Simulation summary

r²SCAN shifted to the HSE06 gap gives CuPuF6 (P-1) an index of refraction at 51° to the b-axis for a wavelength of 589 nm of 1.62, a refractive index at 589 nm in a direction 27° from the a axis of 1.64 and a refractive index n for 589 nm light polarised at 40° to the c axis of 1.70.

r²SCAN+rVV10 shifted to the HSE06 gap gives Ag2 Br8 Mg3 (C2/m) an index of refraction at 589 nm approximately perpendicular to the bc-plane of 1.91, a refractive index n for 589 nm light polarised at 5° to the c axis of 1.97 and a refractive index along the b axis at 589 nm of 1.98.

r²SCAN+U+rVV10 shifted to the HSE06 gap gives Na2Mn3Br6Cl2 (R-3m) a n(E ⊥ c) at 589 nm of 1.83 and a refractive index at 589 nm for light polarized along c of 1.82.

r²SCAN+rVV10 shifted to the HSE06 gap predicts that Ag1 O3 Se1 (P1̄) has a refractive index at 589 nm in a direction 20° from the a axis of 2.74, a refractive index n for 589 nm light polarised at 40° to the c axis of 4.75 and an index of refraction at 26° to the b-axis for a wavelength of 589 nm of 7.84.

r²SCAN shifted to the HSE06 gap+SOC gives Ge1 Se1 Sn4 Te4 (R3m) a n(E ⊥ c) at 589 nm of 4.98 and a refractive index at 589 nm for light polarized along c of 5.58.

r²SCAN shifted to the HSE06 gap predicts that C2 La1 Na1 O6 (Pmc2₁) has an a-axis refractive index at 589 nm of 1.73, a refractive index along the b axis at 589 nm of 1.71 and a refractive index at 589 nm for light polarized along c of 1.60.

r²SCAN shifted to the HSE06 gap gives K₂PO₃F (potassium monofluorophosphate) (Pnma) an a-axis refractive index at 589 nm of 1.49, a refractive index along the b axis at 589 nm of 1.51 and a refractive index at 589 nm for light polarized along c of 1.51.

r²SCAN+U shifted to the HSE06 gap gives Rb2LiNiF6 (I4/mmm) a n(E ⊥ c) at 589 nm of 1.63 and a refractive index at 589 nm for light polarized along c of 1.52.

r²SCAN+rVV10 shifted to the HSE06 gap gives Ag1 Cl8 H2 Np1 (P1̄) a refractive index at 589 nm for light polarized along c of 1.49, a refractive index at 589 nm in a direction 12° from the a axis of 1.93 and an index of refraction at 10° to the b-axis for a wavelength of 589 nm of 2.00.

r²SCAN shifted to the HSE06 gap gives Ba1 In2 O6 Sr2 (I4mm) a n(E ⊥ c) at 589 nm of 2.02 and a refractive index at 589 nm for light polarized along c of 1.98.

r²SCAN shifted to the HSE06 gap predicts that Ba5 Br1 O15 Re3 (P6₃cm) has a n(E ⊥ c) at 589 nm of 2.11 and a refractive index at 589 nm for light polarized along c of 2.02.

r²SCAN shifted to the HSE06 gap+SOC predicts that TlPF₆ (thallium hexafluorophosphate) (R3̄) has a n(E ⊥ c) at 589 nm of 1.56 and a refractive index at 589 nm for light polarized along c of 1.57.